Formula & Space group & Case & Method & Remark & ²⁵Mg isotropic hyperfine coupling constant [MHz] & Axial component b of the ²⁵Mg hyperfine tensor (A∥ = A_iso + 2b) [MHz] \\
\hline
B1 MgO & - & point defect Os(Mg), charge -1, spin 1/2, about D4h symmetry, nucleus: Mg with 6 O at 1.90 to 2.13 Å, 4.33 Å from the atom with the most spin, mean of 2 alike & r²SCAN on HSE06 geometries & the isotropic part lacks core polarization & -10.7 & -0.55 \\
monoclinic ZrO₂ & P2₁/c, No. 14 & Mg(Zr)-Nb(Zr), charge -2, spin 1/2, about C1 symmetry, nucleus: Mg with 6 O at 2.04 to 2.28 Å, part of the defect, 3.16 Å from the atom with the most spin & DD-PBE0 on HSE06 geometries & the isotropic part lacks core polarization & -1.50 & -0.16 \\
baddeleyite-type HfO₂ & - & Mg(Hf)-Liᵢ, charge 0, spin 1/2, about C1 symmetry, nucleus: Mg with 6 O at 2.01 to 2.27 Å and 1 Li at 2.35 Å, part of the defect, 2.26 Å from the atom with the most spin & r²SCAN on HSE06 geometries & this charge is never the stable one; the isotropic part lacks core polarization & 1.60 & -0.16 \\
alpha-Al₂O₃ & - & Mg(Al)-Mg(Al), charge 0, spin 1, about Ci symmetry, nucleus: Mg with 6 O at 1.90 to 2.25 Å, part of the defect, 2.01 Å from the atom with the most spin, mean of 2 alike & PBEsol on HSE06 geometries & the isotropic part lacks core polarization & 1.68 & 0.14 \\
4H-SiC & P63mc & Mg on Si's site next to vanadium (V, which isn't a vacancy) on Si's site, 4H polytype, charge 0, spin 1/2, on the hexagonal site of Si and the quasi-cubic site of Si, about C1 symmetry, nucleus: Mg with 4 C at 2.06 to 2.16 Å, part of the defect, 2.16 Å from the atom with the most spin & HSE06 & rough, as it's sensitive to the k-mesh; the isotropic part lacks core polarization & 8.90 & -3.38 \\
wurtzite AlN & P63mc & B on Al's site next to Mg on Al's site, charge +1, spin 1, about Cs symmetry, nucleus: Mg with 4 N at 1.99 to 2.35 Å, part of the defect, 2.88 Å from the atom with the most spin & r²SCAN on HSE06 geometries & the isotropic part lacks core polarization & 3.52 & -0.67 \\
wurtzite GaN & P63mc & B on Ga's site next to Mg on Ga's site, charge 0, spin 1/2, about C1 symmetry, nucleus: Mg with 4 N at 2.03 to 2.13 Å, part of the defect, 3.81 Å from the atom with the most spin & PBEsol on HSE06 geometries & the isotropic part lacks core polarization & 0.23 & -0.07 \\
cubic diamond (C) & - & Mg(C)-O(C), charge +1, spin 3/2, about Cs symmetry, nucleus: Mg with 1 O at 1.72 Å and 10 C at 1.87 to 2.58 Å, part of the defect, 2.35 Å from the atom with the most spin & HSE06 & the ground state is unsure; the isotropic part lacks core polarization & 7.13 & 1.61 \\